Simulation summary

* Ge$_{2}$RhVTe$_{6}$ [R3], 2D sheet, 2L: PBE+D3(BJ) mean nearest-neighbour (NN) spacing 2.594 angstrom, thickness excluding van der Waals radii 9.924 angstrom, mean interlayer d-spacing 6.523 angstrom
* CeTe, (110) film, about 8 Å thick, with Bi for the outermost Ce: r2SCAN magnetic moment per atom 0.15 μB per atom
* NaMnP [P4/nmm], (100) surface, 9.4 Å film: PBE E$_{vac}$ − E$_{F}$ 3.13 eV
* (010) ordered Ga$_{0.75}$Al$_{0.25}$As surface [Cm], 6.1 Å thick film: AM05 (remark: doubtful: it includes the strain energy of another functional's geometry) γ$_{surf}$ 0.71 J m⁻²